Computed values

At the LDA level, the point defect Ga_i^{×} in ordered In0.5Ga0.5N [P3m1, trigonal] (supercell size: 36 atoms) shows a computed occupied-unoccupied gap of 0.000 eV.
According to PBE, a neutral N vacancy (site 1 of 8) in Sn2GeSi3N8 [Pm] (28-atom cell) (remark: doubtful: the moment doesn't fit the electron count, so bands are partly filled on this k-mesh) has a computed width of the largest electronic gap close to EF of 0.752 eV and a computed occupied-unoccupied gap of 0.000 eV.
According to r2SCAN, CoWP (cobalt tungsten phosphide) [Pnma, orthorhombic] has a mean atomic volume of 12 Å³ per atom.
According to rev-vdW-DF2, a neutral Nb vacancy (next to 2 As and 4 P) in Nb2AsP [Imm2] (under -0.75% of biaxial strain in the (001) plane ({001} on the underlying tetragonal axes), 36-atom cell) has a DOS within ~0.4 eV of EF of 0.451 states/eV per atom.
According to r2SCAN+D3(BJ), Ta substituting for Mo (site 4 of 4) in Mo4S5Te3 [P3m1] (1 in 16) has a lattice parameter along the a axis of 3.291 angstrom, a c of 26.17 angstrom, a mean distance between the dopant and its 6 nearest neighbours of 2.731 angstrom and a relative variation of the volume per atom of 0.024 %.
At the PBE0@PBE level, a (11-20) slab of ordered AlP0.5Sb0.5 [R3m, rhombohedral] (d_slab = 4.1 Å) shows an electron affinity of 3.1 eV.
At the LDA level, a (001) slab of Sc5N4P [I4/m, tetragonal] (d_slab = 9.5 Å) (remark: doubtful) shows a DOS within ~0.2 eV of EF of 0.024 states/eV per atom.
According to r2SCAN+D3(BJ), the point defect Ge_In (next to 3 P and 1 Sb) in In4P2AsSb [R3m, rhombohedral] (substitution level 1/16) (remark: doubtful) has a net magnetic moment of the simulation cell (spin only) of 0.259 μB and a largest on-site spin moment of 0.036 μB.